Calculated properties

r2SCAN+rVV10, from the optical spectrum gives zinc telluride (ZnTe) (Pm-3m) a plasma frequency ω_p of the free electrons of 8.85 eV.

phonons alone in r2SCAN, at 300 K predicts that CeNiBe (P-62m) has an electron mean free path λ at room temperature (r2SCAN) of 2.2 nm.

r2SCAN+rVV10 gives Ba3CaOCl6 (P63mc) a density of 3.71 g/cc, an energy relative to the most stable decomposition products of 74 meV/atom and an E_coh of 4.78 eV/atom.

PBEsol gives Y7Pt3 (P63mc) a ħω_p (minimum over directions) of 1.48 eV, an ω_p (maximum over directions) of 1.58 eV, a square root of the Fermi-surface average of v_F² of 1.18 10⁵ m/s, a resistivity–MFP product of 27.0 10⁻¹⁶ Ω m², a ρλ along the best axis of 25.3 10⁻¹⁶ Ω m² and a resistivity × electron MFP, worst axis of 27.8 10⁻¹⁶ Ω m².